DFT results

At the WC level, Ag2MnCr2S6 (space group C2/m) shows a net spin moment of 0.82 μB per atom.
According to GGA-PBEsol, a Co atom occupying a Ni lattice site in Al9Cu4Ni2 (space group P-3m1, No. 164) (sublattice concentration 1/6) has a density of states within about 0.4 eV of the Fermi energy of 0.225 states/eV per atom.
At the HSE06 level, a Sn atom occupying a Sb lattice site (4-fold site) in Ni4IrLa2Sb3 (space group P-4m2, No. 115) (dopant: Sn, 8.33%) shows a density of states within about 0.4 eV of the Fermi energy of 0.570 states/eV per atom.
According to HSE06+D3(BJ), a sheet of SnH2F2 (space group P21) (1 layer) has a theoretical E_gap of 5.32 eV.
According to GGA-PBEsol, Nb3Hf3B4 (space group Amm2, No. 38) has a density of states within about 0.4 eV of the Fermi energy of 0.605 states/eV per atom and a Nb3B2–Hf3B2 mixing energy (P4/mbm endmembers as reference) of -10.32 meV atom⁻¹.
At the r2SCAN+D3(BJ)-ATM level, a (11-20)-oriented InTi4SbN2 surface (space group P-6m2, No. 187) (slab thickness = 7.9 Å) shows a density of states within about 0.2 eV of the Fermi energy of 0.593 states/eV per atom.
At the LDA level, the (100) surface of GaAl4PAs4 (space group Imm2) (8.0 Å film) shows an IP of 5.45 eV.
At the r²SCAN level, a neutral missing Ti atom in RuTiO3 (space group R-3, No. 148) (simulation box of 40 atoms) shows a mean outward displacement of first-shell atoms from the defect site of 0.151 Å and a maximum change in position of a host atom of 0.343 Å.
According to HSE06, a (100)-oriented Mn2CaNP surface (space group Cmcm, No. 63) (slab thickness = 7.1 Å) has a theoretical E_gap of 0.00 eV.
According to r²SCAN, a neutral missing Sn atom in SnZnTi6 (space group Pm-3, No. 200) (supercell size: 32 atoms, reference: pure elements) has a formation energy of 3.87 eV.
At the HSE12 level, a neutral missing Sn atom in Sn3Zr5Si (space group P63/mcm, No. 193) (simulation box of 36 atoms) shows a density of states within about 0.4 eV of the Fermi energy of 0.462 states/eV per atom.
At the HSE06 level, a Bi atom occupying a Sn lattice site (site 1 of 4) in SnSiGe2 (space group P3m1, No. 156) (sublattice concentration 1/12) shows a theoretical energy gap between occupied and unoccupied states of 0.000 eV.
At the GGA-PBEsol level, a (010)-oriented W2SrO6 surface (space group C2/m, No. 12) (slab thickness = 17.6 Å) shows a surface energy σ of 1.00 J/m².
At the rSCAN level, Au2AsPO8 (space group P-4, No. 81) (remark: doubtful) shows a me* of 5.99 m₀.
At the r²SCAN level, Cl substituting for O (next to 1 Al and 3 Ga) in ScGaAl2O6 (space group P-3m1) (16.7% Cl) (remark: doubtful: the moment doesn't fit the electron count, so bands are partly filled on this k-mesh) shows a total spin magnetic moment of the cell of 0.827 Bohr magnetons and a maximum local spin moment of 0.358 Bohr magnetons.
At the rVV10 level, Pt2TaSSe5 (space group Cm, No. 8) shows a theoretical E_gap of 0.00 eV.